When a neutral Si vacancy (4-fold site) in Ge3Si3N8 in Imm2 (28-atom cell, from the pure elements) is calculated with GGA-PBE, the formation energy is 8.5 eV.
We ran MACE-MPA-0+D3(BJ) (machine-learned potential) on SO6I2 in #15 and found that its volume is 17 Å³/atom.
When the NiFe (110) surface in #129 (7.0 Å slab) is calculated with GGA-PBE, the computed band gap is 0.0 eV.
We ran GGA-PBEsol on the (110) surface of Fe4Ni in I4/m (4.4 Å film) and found that its work function is 4.1 eV.
We ran HSEsol on a neutral Se-site vacancy (VSe) (site 1 of 2) in a sheet of arsenic triselenide (As2Se3) (calculated in a cell of 30 atoms) and found that its electron affinity is 3.7 eV.
We ran rigid-ion Morse (force field) on the ordered Sn0.5Ge0.5O2 (110) surface in #109 (9.2 Å slab) and found that its surface energy is 2.0 J/m2.
When potassium pentafluoroaluminate (K2AlF5) in #123 is calculated with PET-MAD-S 1.6 (machine-learned potential), the shear modulus (Hill average) is 22.46 GPa, the Young's modulus (Hill average) is 55.83 GPa, the elastic constant C11 is 64.19 GPa, the elastic constant C12 is 14.74 GPa, the elastic constant C13 is 14.18 GPa and the elastic constant C33 is 123.6 GPa.
When ordered Cd0.6Zn0.4S0.6Se0.4 in #160 is calculated with Stillinger-Weber (force field), the elastic constant C44 is 34.90 GPa, the Poisson's ratio (Hill average) is 0.264, the longitudinal speed of sound in a polycrystal is 4.837 km/s, the transverse speed of sound in a polycrystal is 2.741 km/s and the elastic Debye temperature is 314.9 K.